Computed values

According to GW (G0W0@PBE), tetragonal PbTiO3 (space group P4mm, No. 99) (+2% biaxial strain parallel to (001)) has a computed smallest direct gap of 3.521 eV. According to HSE06@PBE, ordered Al2S1.5Se1.5 (space group P2/m, No. 10) has a computed smallest direct gap of 1.356 eV. At the optB88-vdW level, NaAgH2S2 (space group Pccm) shows a computed smallest direct gap of 2.033 eV. According to PBE+D3(BJ), InGaSSe (space group P-6m2, No. 187) (uniaxial strain ∥ [0001]: -3%) has a computed smallest direct gap of 0.413 eV. At the HSE06 level, SrPbTi2O6 (space group Fm-3m, No. 225) (remark: doubtful: the k-points may have missed a band edge, or a crossing of bands) shows a computed smallest direct gap of 3.413 eV. According to GFN1-xTB (tight binding), GeSi2N4 (space group Pm, No. 6) (-1.5% biaxial strain parallel to (001)) has a computed smallest direct gap of 3.919 eV. According to HSE06@PBE, CsKH6HfO6 (space group R3) has a computed smallest direct gap of 6.719 eV. At the HSE06@PBE level, InAlO3 (space group Imma, No. 74) shows a computed smallest direct gap of 3.272 eV. According to HSE06@PBE, Ba3SrTa2O9 (space group P-3m1, No. 164) (under biaxial strain of -4.5% in the (0001) plane, other dimensions fixed) has a computed smallest direct gap of 5.192 eV. At the HSE06@PBE level, GeSi2O6 (space group C2) shows a computed smallest direct gap of 6.863 eV. According to GLLB-SC, Cd3Zn3S5Se (space group P3m1) has a computed smallest direct gap of 2.387 eV. According to GW (G0W0@PBE), GeHfO4 (space group Cmmm, No. 65) has a computed smallest direct gap of 3.035 eV.